| Crystal | System | Theory | Remark | Minimum Hf–O bond length [Å] | Longest Hf–O bond length [Å] |
|---|---|---|---|---|---|
| OH-terminated m-HfO$_{2}$(-111) (terminal OH: 2.3 nm⁻², bridging OH: 2.3 nm⁻²) | surface Hf atom (bonded to 7 O; 1.8 Å below the adsorbate-free surface's top heavy atom) beside reacted acetic acid (split into C2H3O2 (on Hf) and H (on O)), coverage 0.76 per nm² | r²SCAN+rVV10 | other products may be lower | 2.05 | 2.28 |